DFT results

At the optB88-vdW//rev-vdW-DF2 level, the reaction O2* → 2 O* on Ru(0001) precovered with 1.9 (Cp) per nm² (1.59 nm² cell) (remark: the same calculation in rev-vdW-DF2 missed its lab check on clean surfaces' barriers; an adsorbed state may be short-lived; the saddle is mainly another motion than the bond's breaking) shows an ETS − EIS, with the adsorbed reactant as initial state of 0.19 eV.

At the rev-vdW-DF2 level, the elementary step CH₂CHCHC* + * → CHCHCHC* + H* on Mo(110) (remark: this method missed its lab check) shows an ETS − EIS, with the adsorbed reactant as initial state of 0.32 eV.